Computed values

Calculations on a free-standing (011) film of 12 cation layers cut from polar orthorhombic (Pca21) HfO2 (polar axis c, with 1 × (F⁻ added on the positive face and O replaced by F on the negative face) per 37 Å² cell) with r2SCAN+rVV10 (remark: not checked against measurements) yield a polar displacement ratio u_mid/u_bulk (mid-film component along u_bulk) of 104 %, a modulus of the in-plane polar displacement uIP (cations relative to anions, slab centre) of 0.204 Å and a polar displacement of cations relative to anions at the film center, toward the positive surface of 0.219 Å.
Calculations on a free-standing Hf₀.₅Zr₀.₅O₂ slab (parent phase: polar orthorhombic Pca21, orientation: (011), cation layers: 8) (polar axis c, Hf and Zr in alternate planes, with 1 × (O replaced by N on the positive face and O replaced by F on the negative face) per 37 Å² cell) with r2SCAN+rVV10 (remark: not checked against measurements) yield a polar displacement ratio u_mid/u_bulk (mid-film component along u_bulk) of 101 %, a modulus of the in-plane polar displacement uIP (cations relative to anions, slab centre) of 0.207 Å and a polar displacement of cations relative to anions at the film center, toward the positive surface of 0.208 Å.
Calculations on a free-standing ZrO₂ slab (parent phase: polar orthorhombic Pca21, orientation: (011), cation layers: 8) (c-axis polarization, per 38 Å² cell: 1 extra NH₂⁻ on the positive side, 1 extra H⁺ on the negative side) with r2SCAN+rVV10 (remark: not checked against measurements) yield a polar displacement ratio u_mid/u_bulk (mid-film component along u_bulk) of 107 %, a modulus of the in-plane polar displacement uIP (cations relative to anions, slab centre) of 0.220 Å and a polar displacement of cations relative to anions at the film center, toward the positive surface of 0.219 Å.